TlNdS₂ (R3̄m) / r2SCAN+rVV10 / C11: 89.5 GPa / C12: 26.9 GPa / C13: 32.7 GPa / C33: 76.8 GPa / C44: 28.9 GPa / C14: 11.3 GPa
TaAl (Cmmm) / r²SCAN / C44: 95.0 GPa / C55: 142 GPa / C66: 164 GPa